First-principles data

Y in place of Al at the 180° domain wall on (21-30) in wurtzite AlN, an IDB* with a kink every 2½ cells, whose step moves those kinks, at +4% biaxial strain across the polar axis, charge 0, one defect per 83 Å² of wall | r²SCAN+rVV10 | distance from Y to its nearest bonded neighbour at the lowest-energy domain-wall site: 2.20 angstrom | Bader atomic charge of Y in the minimum-energy configuration at the domain wall: 2.00 e | shortest bond length of Y in the energetically favoured domain: 2.20 angstrom | AIM charge of Y (Bader partitioning) in the domain of lowest energy: 2.00 e